Simulation summary

[HSE06] baddeleyite (ZrO2), Au replacing Zr, charge +2, spin 1/2, about C1 symmetry, nucleus: Au with 6 O at 1.96 to 2.07 Å, part of the defect, 2.89 Å from the atom with the most spin (remark: transition-metal guests' couplings missed their lab check): isotropic part of the ¹⁹⁷Au hyperfine tensor = -2.74 MHz, gold-197 anisotropic hf parameter b (A∥ = a + 2b) = -0.10 MHz
[LDA] an NbOI2-type monolayer of HfOCl2, relaxed from a polar start (remark: the same calculation in r2SCAN+rVV10 missed its lab check; it has no polar well): metal-site polar displacement along the M–O chains = 0.000 Å
[r²SCAN + transition-state theory with a kT/h prefactor] regular Si-Ge bond near the interface of SiO2 on Ge(001), 0.2 Å into the amorphous SiO2 from interface 2, total charge 0, reaction: Si-Ge + HF → Si-F + H-Ge (remark: one path at one site in one model; an end point may not be fully relaxed; not checked against measurements): log10 k_−1 (k_−1 in s⁻¹, reverse step, ZPE-corrected) at 125 °C = -8.4, log10 k_−1 (k_−1 in s⁻¹, reverse step, ZPE-corrected) at 400 °C = 0.5
[r2SCAN] a-Ga2O3, Ga atom (bonded to 5 O; to 6 O without the defect; 1.75 Å from the defect) at an O vacancy (charge 0; the missing O was bonded to 3 Ga; nearest metals Ga at 1.6 Å, Ga at 1.7 Å, Ga at 1.8 Å, Ga at 3.2 Å and Ga at 3.4 Å) (remark: not checked against measurements; a learned potential made the glass; with the core hole its sign may differ): Ga 1s XPS binding energy shift (initial-state approximation) referenced to the mean of all Ga sites in the defect-free film = -0.02 eV, Ga 1s binding energy shift in the initial-state approximation, relative to the same atom without the defect = 0.39 eV
[optB88-vdW//rev-vdW-DF2] Cu(acac)2 adsorbed on Al/Cu-terminated θ-CuAl2(101), acac: acetylacetonate (remark: the same calculation in rev-vdW-DF2 missed its lab check on binding energies; some starts fell apart, so it may be short-lived): harmonic ΔG_ads at 200 °C, 10 Pa = -3.28 eV, harmonic ΔG_ads at 300 °C, 10 Pa = -2.97 eV, harmonic ΔG_ads at 400 °C, 10 Pa = -2.67 eV
[r²SCAN-D4//ωB97X-D3(BJ)] gaseous SeCl(NEt2), name: chloro(diethylamido)selenium (remark: not checked against measurements; the ion is at best metastable): adiabatic ionization energy (AIE) = 7.74 eV
[HSE06 ΔSCF] Si4O5N2/Si(001), Si atom (bonded to 1 O at 1.64 Å and 3 Si at 2.36 to 2.48 Å; 2.5 Å from the defect's centre; 1.1 Å into the Si from the interface) at a regular Si-Si bond with added F (charge -1; 1.0 Å into the Si from the interface) in a stack (remark: atoms' shifts narrowly missed their lab check; one small model of the interface; atoms move off their sites; a bond of the stack has broken; the frozen core made Si's shifts 12% too large in test molecules): Si 2p core-level shift relative to the same atom in the defect-free structure = -0.55 eV
[r²SCAN-D4//ωB97X-D3(BJ)] protonolysis reaction Rh(NH2)2Cl(g) + NH3(g) → Rh(NH2)3(g) + HCl(g) (remark: the same calculation in ωB97M-V missed its lab check on transition metals' reaction enthalpies): enthalpy change from reactants to products at 298 K = 51.9 kJ mol⁻¹
[r²SCAN ΔSCF] non-crystalline In–Ga–Zn oxide with [In]:[Ga]:[Zn] = 1:3:6, Zn atom (with a share of the trapped electrons; neighbours O at 1.98, 2.09 and 2.12 Å; nearest metal Zn at 2.55 Å; 1.58 Å from the defect) at an O vacancy (charge 0; the missing O was bonded to 1 In, 1 Ga and 2 Zn; nearest metals Zn at 1.6 Å, Zn at 1.7 Å, In at 2.2 Å, Ga at 2.4 Å and Zn at 2.8 Å) (remark: not checked against measurements; a learned potential made the glass): Zn 2p chemical shift in binding energy, referenced to the average of all Zn sites in the defect-free film = -0.05 eV
[ωB97M-V/SMD//B3LYP-D4] second transition state in the aqueous cleavage of the W-N bond of WO2(OH)-NHWO2OH (a cluster model of the oxidised surface of a nitride of W) by F⁻, 3 further explicit waters, etchant at 1 mol/L, a path on which the metal first binds the new group; at this point: W-N breaks: partial charge on the central W from IAO population analysis = 2.12 e, leaving N atom charge (IAO) = -0.95 e
[r²SCAN+rVV10//rev-vdW-DF2] SiH3CH3(ads) → CH3(ads) + SiH3(ads) on NbSi2(10-12) (Si termination, Si precoverage 13.7 nm⁻²), 1.53 nm² cell (remark: the same calculation in rev-vdW-DF2 missed its lab check on clean surfaces' barriers; the layer has a lower arrangement that the search missed; the clean surface was searched harder than the layer; it binds differently on the clean surface): ΔΔE_TS (covered − clean, each vs. gas phase) = 0.82 eV
[HSE06 on r²SCAN geometries] F-43m phase of GaSb with Zn-for-Ga substitution at 6.25% of the Ga positions (doping level 1.1×10²¹ cm⁻³), periodic array of neutral dopants, at the undoped r2SCAN+rVV10 lattice, no spin-orbit coupling (remark: not checked against measurements): energy of the L-point electron valley measured from the conduction-band edge, without doping = 0.178 eV, doping-induced change in the conduction valley offset EL − Ec = -0.025 eV, energy above the CBM of the electron valley 0.81 of the way from the zone center to X, without doping = 0.527 eV, Δ(E_valley − Ec), doped minus undoped, for the CB valley at 0.81 of Γ→X = -0.042 eV